DFT results

At the TASK on r²SCAN geometries level, Ti-doped SnO2 (P42/mnm, 3.12% of Sn sites substituted, 8.6×10²⁰ cm⁻³) (periodically repeated neutral dopants, lattice constants fixed at the undoped r2SCAN values, no SOC) (remark: not checked against measurements) shows a mean energy of the third-lowest Ti d level in the conduction band (above the valence band edge) of 5.58 eV, a bottom of the third-lowest Ti d level in the conduction band (above the valence band edge) of 5.24 eV, a top of the third-lowest Ti d level in the conduction band (above the valence band edge) of 5.91 eV, a filling of the third-lowest Ti d level in the conduction band of 0.0 % and a share on Ti of the third-lowest Ti d level in the conduction band of 41 %.
According to r2SCAN, InGaZnO4 (space group R3m) with 6.25% Ti substitution on the Zn sublattice (7.7×10²⁰ cm⁻³) (periodically doped crystal, Ga and Zn segregated by layer, neutral dopants, cell held at the pristine r2SCAN size and shape, no spin-orbit interaction) (remark: not checked against measurements) has a mean energy of the third-lowest Ti d level in the conduction band (above the valence band edge) of 4.64 eV, a bottom of the third-lowest Ti d level in the conduction band (above the valence band edge) of 4.50 eV, a top of the third-lowest Ti d level in the conduction band (above the valence band edge) of 4.76 eV, a filling of the third-lowest Ti d level in the conduction band of 0.0 % and a share on Ti of the third-lowest Ti d level in the conduction band of 59 %.